Calculated properties

Task: estimate the r2SCAN meta-GGA result for the (0001) surface of LiTaFe$_{2}$Si$_{2}$ (lithium tantalum iron silicide) (space group P-3m1, #164).
Answer: E$_{vac}$ − E$_{F}$ 3.0 eV

Q: What does r2SCAN meta-GGA give for Be$_{4}$TeO$_{7}$ (space group F-43m, #216)?
A: The net spin moment is 0.0 Bohr magnetons per atom.

Task: estimate the r2SCAN with the coupling to phonons result for TbYSe$_{2}$ (terbium yttrium selenide) (space group R-3m, #166).
Answer: γ (r2SCAN) 8.78 mJ/(mol K²)

Q: What does r2SCAN meta-GGA give for Sn$_{3}$Sb$_{2}$Te$_{2}$ (space group R-3m, #166)?
A: The net spin moment is 0.0 Bohr magnetons per atom.

Q: What does r2SCAN meta-GGA give for the (130) surface of ZnCr2N3 (space group Immm)?
A: The E$_{vac}$ − E$_{F}$ is 4.5 eV.

Task: estimate the r2SCAN meta-GGA result for the K-Pt-Be compound KPt$_{2}$Be$_{2}$ (space group I4/mmm, #139).
Answer: crystal density 7.55 g/cm3, formation energy with respect to competing phases 183 meV/atom, cohesive energy per atom 4.39 eV/atom and total density of states (TDOS) at E$_{F}$ 0.21 per eV per atom

Q: What does r2SCAN meta-GGA give for the (011) surface of Mg4SiN4 (space group Cmcm)?
A: The surface formation energy is 1.2 J/m^2.

Task: estimate the HSE06 hybrid DFT result for MgCu$_{2}$SiSeS$_{3}$ (space group Cm, #8).
Answer: ΔE$_{f}$ -0.8 eV/atom

Task: estimate the r2SCAN meta-GGA result for RbZnAlAs2 (space group I-4m2).
Answer: crystal density 4.40 g/cm3 and cohesive energy per atom 2.94 eV/atom

Q: What does r2SCAN+rVV10 give for ordered NiSb$_{0.5}$As$_{0.5}$ (space group P-6m2, #187)?
A: The shear modulus is 52 GPa and the Young's modulus of elasticity is 139 GPa.

Q: What does r2SCAN+U give for Rb$_{4}$PbTiO$_{6}$ (rubidium lead titanium oxide) (space group C2/m, #12)?
A: The crystal density is 5.04 g/cm3 and the formation energy with respect to competing phases is 15 meV/atom.

Q: What does r2SCAN meta-GGA give for Na$_{2}$Ga$_{11}$O$_{17}$ (sodium gallium oxide) (space group R-3m, #166)?
A: The calculated E$_{g}$ is 0.0 eV.

Q: What does HSE06 hybrid DFT give for SnCaNaBrCl$_{4}$ (space group P2$_{1}$/c, #14)?
A: The calculated E$_{g}$ (direct) is 4.33 eV and the calculated SOC-corrected band gap is 4.09 eV.

Q: What does r2SCAN meta-GGA give for BaTl$_{2}$O (barium thallium oxide) (space group P4/nmm, #129)?
A: The mean atomic volume is 26 Å³/atom.

Task: estimate the HSE06 hybrid DFT result for Ti$_{5}$Pb$_{3}$Ba$_{3}$GeO$_{18}$ (space group Cm, #8).
Answer: calculated E$_{g}$ 3.4 eV

Q: What does HSE06 hybrid DFT give for SrCd$_{3}$O$_{4}$ (strontium cadmium oxide) (space group Pm-3m, #221)?
A: The ΔE$_{f}$ is -1.4 eV/atom.